Calculated properties

When the reaction of [Zn(H2O)6]²⁺ with C3H2O4²⁻ in water to give [Zn(C3H2O4)(H2O)4] and 2 H2O (ligand, in any protonation state: malonate) is calculated with DLPNO-CCSD(T)/CBS//B3LYP-D4 plus ωB97M-V/SMD solvation with no outer waters (remark: the same calculation in ωB97M-V/SMD missed its lab check; the method's mean absolute error on like measurements is 9.5 log units), the lg K for complex formation at 25 °C is 14.5.
We ran rev-vdW-DF2 on r²SCAN+rVV10 geometries on the reaction Si-O + H2O → Si-OH + H-O of one molecule with one Si-O bond in bridged organosilica glass (SiCOH) with 25% CH2 and 75% O bridges (simulated as Si32C16O48H32) (one typical bond, r = 1.64 Å, θ(Si–O–Si) = 131°, nearest neighbors of attacked Si: 2 O and 2 C, of leaving O: 2 Si) (remark: barely checked against measurements; the glass is a bond-switching model; probably about 0.2 eV too low, to judge by coupled cluster on molecules; the highest of 2 saddles) and found that its transition-state energy relative to the gas-phase molecule and pristine glass is 1.32 eV and its ΔE‡ relative to the molecule's lowest minimum beside the bond is 1.84 eV.
When 4-atom palladium cluster on the (110) surface of tungsten (most favorable adsorption geometry found, cluster unreacted with the surface) is calculated with r²SCAN+rVV10 (remark: this method missed its lab check), the binding energy per atom relative to isolated adatoms (positive = bound) is 0.11 eV, the dissociation energy for loss of one atom as an isolated adatom is 0.16 eV, the mean adsorption energy per atom relative to free atoms (positive = exothermic) is 5.14 eV and the fragmentation energy into adsorbed clusters of 2 and 2 atoms is 0.24 eV.
When the transition state of the gas-phase reaction MoCl5 + Si(OOH)(OSiH3)3 → Mo(OOSi(OSiH3)3)Cl4 + HCl (doublet path; second reactant: a molecular model of a hydroperoxide; surface modeled: silica) is calculated with ωB97X-D3(BJ) (remark: another of the model's groups binds in the highest saddle, which may lie too low), the imaginary frequency magnitude is 869 cm⁻¹, the r(Mo–O) for the extra bond linking the two reactants is 2.13 Å, the Mayer bond order of the extra molybdenum–oxygen bond connecting the two reactant fragments is 0.36, the Hirshfeld charge of the first reactant fragment is -0.07 e and the net spin population on the first reactant fragment is 0.98.
When the gas-phase reaction Mn(OAc)2 → Mn(OAc) + OAc is calculated with ωB97M(2)//PBE0-D3(BJ) (remark: not checked against measurements; the functionals disagree widely), the enthalpy of bond dissociation at 298 K is 467.9 kJ/mol.
We ran ωB97M-V//ωB97X-D3(BJ) on the gas-phase ion-pair formation e⁻ + AsH2(NHMe) → AsH(NHMe)⁺ + H⁻ + e⁻ (remark: not checked against measurements) and found that its 0 K thermochemical limit for the reaction is 9.12 eV.
When gaseous IF7⁺ (doublet, in loosely held pieces, cation of: iodine heptafluoride) is calculated with ωB97X-D3(BJ), the ZPE is 0.466 eV, the lowest harmonic vibrational wavenumber is 44 cm⁻¹ and the ω_max (harmonic) is 814 cm⁻¹.
We ran LAK on r²SCAN geometries on an O atom (bonded to 3 In at 2.10 to 2.15 Å) in amorphous In-Zn mixed oxide with a molar In-to-Zn ratio of 2:1 (defect-free, melt-quenched sample 1) (remark: such values missed their lab check; a learned potential made the glass) and found that its NQCC C_Q for ¹⁷O is 4.64 MHz.
We ran r²SCAN ΔSCF on HSE06 geometries on an O atom (bonded to 1 Ga at 1.75 Å, 1 Zn at 2.00 Å and 1 In at 2.08 Å; 3.0 Å from the defect's centre; 1.8 Å into the amorphous InGa3Zn2O8 from the interface) at an O vacancy with added F (charge +1; 0.8 Å into the amorphous InGa3Zn2O8 from the interface) in a stack of a-HfO2/a-InGa3Zn2O8 stack (remark: atoms' shifts narrowly missed their lab check; one small model of the interface; includes a wider rearrangement of the stack) and found that its O 1s chemical shift relative to the same atom in the absence of the defect is 0.42 eV.
We ran rev-vdW-DF2 on NMe3 adsorbed on bare β-Mo2N(001) (adsorbed as the whole molecule, 0.69 per square nanometre) (remark: the surface is metastable, as it has a lower form) and found that its shortest bond from adsorbate N to surface Mo is 2.38 Å.
We ran transition-state theory on rev-vdW-DF2//r²SCAN+rVV10 on the reaction Hf(NEtMe)4 → C12H31HfN4* + H* (by C-H scission; Hf(NEtMe)4 = tetrakis(ethylmethylamido)hafnium) at a full inhibitor layer of 3-hexyne (bound by hexyne → C6H9* + ½ H2; 2.7 per nm²), less one molecule per cell, on bare Cu(111) (1.48 nm² cell, gas at 10 Pa) (remark: not checked against measurements; the inhibitors move aside, over an unknown barrier; with estimated vibrations) and found that its Arrhenius activation energy for reaction from the adsorbed state (250 °C) is 1.12 eV, its log10 k_fwd (k_fwd in s⁻¹, adsorbed reactant) at 250 °C is 1.6 and its log10 of the reactive uptake coefficient at 250 °C is -11.1.
When the reaction Si-O + HF → Si-F + H-O of one molecule with one Si-O bond in Si4O5N2 in the amorphous state (at one 1.65 Å bond picked for a low product, with the attacked Si bonded to 2 O and 2 N, and the leaving O to 2 Si at an angle of 91° to the bond, at the transition state) is calculated with r²SCAN+rVV10 (remark: a learned potential made the glass; the attacked bond doesn't fully break), the imaginary-mode wavenumber with the rest of the host held rigid is 164 cm⁻¹, the Si···O separation of the attacked centre and the leaving atom is 1.74 Å, the Si···F separation of the attacked centre and the guest molecule's F is 2.34 Å, the distance between the F of the molecule and the transferred H is 1.04 Å and the leaving O–transferred H separation is 1.30 Å.